Simulation summary

Task: estimate the rev-vdW-DF2 result for the reaction Rh(EtCp)(chd)* → Rh(cyclo[CH2CHCHCHCHCH])(EtCp)* + H* on Rh(211) precovered with 7.9 NH per nm² (1.78 nm² cell, chd: 1,3-cyclohexadiene).
Answer: C-H distance in the transition state (breaking bond) 1.95 Å, magnitude of the transition state's imaginary frequency (rigid slab) 104 cm-1, net Bader charge on the adsorbate in the transition state -0.12 e and zero-point correction to the forward barrier -0.16 eV

Q: What does r2SCAN + transition-state theory with a kT/h prefactor give for a Si dangling bond (backed by one Ge, one O and one Si) near the interface of HfO2/SiO2 on Si0.5Ge0.5(001) strained to Si (0.7 Å into the Si0.5Ge0.5 from interface 1, the upper (001) face of Si0.5Ge0.5 against SiO2, total charge +1, reaction: Si-H + H on an anion → bare Si + H2) (remark: one path at one site in one model; the same calculation in HSE06 missed its lab check)?
A: The log10 of the zero-point-corrected reverse rate per second (at 125 °C) is 8.6 and the log10 of the zero-point-corrected reverse rate per second (at 400 °C) is 10.6.

Q: What does HSE06 hybrid DFT give for substitutional vanadium on the Sn site in tetragonal rutile SnO2 (lowest-energy structure taken separately for each charge) (remark: the supercell may bias an open shell's anisotropy; not checked against measurements)?
A: The lowest principal value of the elastic dipole (positive if it expands the crystal) (charge 0) is -10.9 eV, the middle principal value of the elastic dipole (positive if it expands the crystal) (charge 0) is -9.6 eV and the highest principal value of the elastic dipole (positive if it expands the crystal) (charge 0) is -8.6 eV.

Task: estimate the harmonic transition-state theory on rev-vdW-DF2 result for the reaction Ru(cod)(CO)3* → Ru(CO)3* + cod* on Ru(0001) precovered with 7.5 CO per nm² (1.59 nm² cell, cod: 1,5-cyclooctadiene) (remark: this method missed its lab check on clean surfaces' barriers; only an estimate, as no saddle converged; may be too fast, as any rise to the separated fragments isn't counted).
Answer: log10 of the reaction probability per collision from the gas (300 °C, if the layer doesn't block it) 0.0

Q: What does r2SCAN on r2SCAN+rVV10 geometries give for an N atom (in H3N2; bonded to H and N, and to Ga of the surface; accepting an H bond from O) of the adsorbed product of the step OH* + N2H4 → NHNH2* + H2O on hydroxylated β-Ga2O3(010) at a terminal OH coverage of 5.8 nm⁻² and a bridging OH coverage of 5.8 nm⁻² (at a coverage of 0.73/nm²) (remark: the product may have lower forms)?
A: The Bader charge of N (ground state) is -0.92 e, the Bader charge of N (with the core hole, counting its charge) is -0.92 e and the adsorbate's gain of Bader electrons with the core hole (which overstates the charge transfer) is 0.35.

Task: estimate the r2SCAN meta-GGA result for a sulfur–zinc divacancy in cubic ZnS (charge 0, atom: Zn with 3 S at 2.24 to 2.27 Å, 2.9 Å from the defect).
Answer: Bader charge of Zn (ground state) 0.91 e and change in the Bader charge of Zn (from the perfect crystal) -0.03 e

Task: estimate the RPBE-D3//r2SCAN+rVV10 result for O3 adsorbed on α-quartz SiO2(0001) with 9.7 F per nm² (coverage 0.70 per nm², intact) (remark: not checked against measurements).
Answer: adsorption energy (negative if bound) -0.11 eV

Q: What does HSE06 hybrid DFT give for interstitial Sb in cubic BAs (lowest-energy structure on the migration pathway) (remark: not checked against measurements)?
A: The relaxation volume (charge +1, Fermi level at the valence band top) is 38.9 Å³ and the relaxation volume (charge +1, Fermi level at the conduction band bottom) is 37.8 Å³.